(101) surface of α-cristobalite SiO$_{2}$ with 4.9 Q³ silanols/nm², band of the antisymmetric C-H stretch of CH3 bonded to Ga (4 modes per cell) at the reacting site after the step O-H* + GaMe3 → O-GaMe2* + CH4, 1.6 nm² surface cell by r2SCAN+rVV10 (remark: such values missed their lab check in r2SCAN+rVV10; the product may have lower forms) => intensity-weighted harmonic frequency ΣI_iω_i/ΣI_i 3114 cm^-1, anharmonic wavenumber estimated from a Morse potential 2987 cm^-1, harmonic vibrational frequency upon H-to-D isotopic substitution 2304 cm^-1
Si(110) covered with hydrogen except at the reacting site, band of the bend of H bonded to two Si (one mode per cell) at the reacting site after the step SiH2Cl* → SiH* + HCl(g) (at two bonded surface atoms (Ge-SiH2Cl and Ge-H)), 1.3 nm² surface cell by DFT (PBEsol) (remark: the product may have lower forms) => harmonic vibrational frequency 677 cm^-1
beta-Si$_{3}$N$_{4}$, carbon-carbon pair (C$_{Si}$–C$_{Si}$), charge -2, Cs symmetry, further mode above the host's phonon bands: the only one, largest on an N with 2 Si as neighbours by DFT (r2SCAN) (remark: further local modes may be missing) => harmonic frequency 1278 cm^-1
theta-Al$_{2}$O$_{3}$, vacancy-hydrogen pair (V$_{O}$–H$_{i}$), charge -1, at a 3-fold site of O, Cs symmetry, local vibrational mode: the highest of 3, an asymmetric Al-H-Al stretch by HSE06 at r2SCAN's lattice => harmonic frequency 2110 cm^-1
clean (0001) surface of ruthenium, band of the rock of CH3 bonded to N (the highest in wavenumber of 3 such; one mode per cell) at the reacting site before the step NMe2* + H* → HNMe2 (earlier: HNMe2 dissociates at a bond to H), 1.0 nm² surface cell by rev-vdW-DF2 (remark: such values missed their lab check in r2SCAN+rVV10) => harmonic vibrational frequency 1168 cm^-1
bare monoclinic HfO$_{2}$ ($\bar{1}$11) slab, band of the symmetric C-H stretch of CH3 bonded to Si (3 modes per cell) at the reacting site after the step SiMe3(NMe2) → SiMe3* + NMe2*, 1.3 nm² surface cell by r2SCAN+rVV10 (remark: such values missed their lab check in r2SCAN+rVV10; the product may have lower forms) => intensity-weighted harmonic frequency ΣI_iω_i/ΣI_i 3005 cm^-1, anharmonic wavenumber estimated from a Morse potential 2876 cm^-1, harmonic vibrational frequency upon H-to-D isotopic substitution 2160 cm^-1
NH$_{2}$/H-terminated AlN(10$\bar{1}$0) (one NH$_{2}$ on each surface Al, one H on each surface N), band of the less bonded N-H stretch of hydrogen-bonded NH2 bonded to Al (one mode per cell) at the reacting site after the step N-H* + SiMe3(NMe2) → N-SiMe3* + HNMe2, 0.9 nm² surface cell by DFT (PBEsol) (remark: the product may have lower forms) => harmonic vibrational frequency 3466 cm^-1
hydroxylated wurtzite ZnO(0001), with 5.6 bridging OH per nm², band of the bend of OH bonded to three Zn (the lower in wavenumber of 2 such; one mode per cell) at the reacting site before the step O-H* + SiMe3(NMe2) → O-SiMe3* + HNMe2, 1.1 nm² cell by r2SCAN+rVV10 (remark: such values missed their lab check in r2SCAN+rVV10; the slab has an unscreened polarization field; less sure, as it couples to atoms that were held) => harmonic vibrational frequency 448 cm^-1, harmonic vibrational frequency upon H-to-D isotopic substitution 352 cm^-1
4H-SiC, carbon-oxygen pair (C$_{i}$–O$_{i}$), 4H polytype, charge 0, C1 symmetry, local vibrational mode: the 4th highest of 6 by DFT (r2SCAN) (remark: may lie within the host's longitudinal optical band) => harmonic frequency 982 cm^-1, harmonic frequency with ¹³C substituted for ¹²C at the defect C atom 978 cm^-1